First-principles data

r²SCAN+U predicts that LiNiO2 [P21/c] has a largest site-resolved magnetic moment of 1.12 μ_B, a magnetization of 0.35 T and an energy gain of the FM state over the most stable alternative spin configuration of 10 meV per magnetic atom.

r2SCAN predicts that NaCa3N [P3m1, #156] has a mass density of 1.75 g/cm³ and a cohesive energy (E_coh) of 2.92 eV/atom.

r2SCAN gives Cu3Si4P7 [Imm2] a volume per atom of 18 Å3/atom.

r2SCAN predicts that RbOCN [P4/nmm, #129] has an E_form of -1.1 eV/atom.

r²SCAN+rVV10 gives SO2 [P41212, #92] a mass density of 2.07 g/cm³ and a cohesive energy (E_coh) of 3.99 eV/atom. In the lab, SO2 (phase not stated) shows a density of 1.9 g/cm³.

r2SCAN predicts that CaMg4Pb2Ge [R-3m, #166] has a maximum zone-center phonon frequency without the nonanalytic correction of 245 cm⁻¹, a minimum optical vibrational frequency of 49 cm⁻¹ and a vibrational frequency of calcium moving in phase with its own copies of 118 cm⁻¹.

r2SCAN gives Y2MgZnPb2 [Immm, #71] (non-spin-polarized) an E_form of -0.5 eV/atom.

r²SCAN+rVV10 gives CdI2-type HfTe2 a −ε1/ε2 at 1064 nm of 0.00, a reflectivity at 1064 nm of 47 %, a daylight transmittance at a film thickness of 10 nm of 48 % and a 1064 nm reflectivity contrast between light polarizations of 12 points.